DFT (r2SCAN) gives Sc2CuGa3 (Pmm2) a net magnetic moment μ of 0.00 μB/atom.
r2SCAN+rVV10 gives SrSnGeO5 (C2/c) a net magnetic moment μ of 0.00 μB/atom.
DFT (r2SCAN) predicts that BiSbO4 (Pnna) has a net magnetic moment μ of 0.00 μB/atom.
DFT (r2SCAN) predicts that Heusler Rh2MnGe has a net magnetic moment μ of 1.25 μB/atom. In experiments on it, the saturation moment per atom is 1.16 μB (L2_1 Heusler).
r2SCAN+rVV10 gives MgIn2GeN4 (Pc) a net magnetic moment μ of 0.00 μB/atom.
DFT (r2SCAN) gives Pt6CdZn3 (P2_1/m) a net magnetic moment μ of 0.00 μB/atom.
r2SCAN+D4 predicts that Nb3Se2 (I4/mmm) has a net magnetic moment μ of 0.00 μB/atom.
DFT (r2SCAN) predicts that ZnGaGeAs3 (P222_1) has a net magnetic moment μ of 0.00 μB/atom.
DFT (r2SCAN) predicts that Tl5BiTe4 (C2/m) has a net magnetic moment μ of 0.00 μB/atom.
DFT (r2SCAN) gives Co5Ir4 (I4/mmm) a net magnetic moment μ of 1.11 μB/atom.
DFT (r2SCAN) gives wurtzite-derived Zn2PN3 a net magnetic moment μ of 0.00 μB/atom.
r2SCAN+rVV10 gives HfTa2Te6 (C2/m) (remark: the magnetic order is undecided) a net magnetic moment μ of 0.07 μB/atom.
DFT (r2SCAN) gives Ag16Cu8P8PoS31 (P1) a net magnetic moment μ of 0.00 μB/atom.
r2SCAN+rVV10 gives YGaS3 (Cmcm) a net magnetic moment μ of 0.00 μB/atom.
r2SCAN+D4 predicts that AlSiTe3 (P-31m) has a net magnetic moment μ of 0.00 μB/atom.
hybrid DFT (HSE06) predicts that AgMgInSe3 (Cm) has a net magnetic moment μ of 0.00 μB/atom.
DFT (r2SCAN) gives Zn(BF4)F (C2/c) a net magnetic moment μ of 0.00 μB/atom.
DFT (r2SCAN) gives Sr15MgSc32O64 (Fmm2) a net magnetic moment μ of 0.00 μB/atom.
r2SCAN+rVV10 gives MgZrIn2 (I4/mmm) a net magnetic moment μ of 0.00 μB/atom.
DFT (r2SCAN) predicts that Sc3AsTe2 (C2/m) has a net magnetic moment μ of 0.00 μB/atom.
DFT (r2SCAN) predicts that La6Fe13Al (I4/mcm) (remark: the magnetic order is undecided) has a net magnetic moment μ of 0.00 μB/atom.
DFT (r2SCAN) gives Ni4Ga3Si (Im-3m) a net magnetic moment μ of 0.00 μB/atom.
DFT (r2SCAN) gives BaLaTe4 (C2/m) a net magnetic moment μ of 0.00 μB/atom.
r2SCAN+rVV10 gives InTi4Se8 (R-3m) a net magnetic moment μ of 0.00 μB/atom.
r2SCAN+rVV10 predicts that Sr3Al2O6 (R-3m) has a net magnetic moment μ of 0.00 μB/atom.
r2SCAN+rVV10 predicts that rock-salt ScSb has a net magnetic moment μ of 0.00 μB/atom.
DFT (PBEsol) predicts that TiRhSn (F-43m) has a net magnetic moment μ of 0.00 μB/atom.
DFT (r2SCAN) predicts that KCu4Se2 (R-3m) has a net magnetic moment μ of 0.00 μB/atom.
DFT (r2SCAN) gives TiMnB3 (Cmcm) a net magnetic moment μ of 0.00 μB/atom.
hybrid DFT (HSE06) predicts that SrZn2N2 (P-3m1) has a net magnetic moment μ of 0.00 μB/atom.
DFT (r2SCAN) gives TiFe31Pd32 (I4/mmm) a net magnetic moment μ of 1.68 μB/atom.
r2SCAN+rVV10 predicts that spinel CdIn2Se4 has a net magnetic moment μ of 0.00 μB/atom.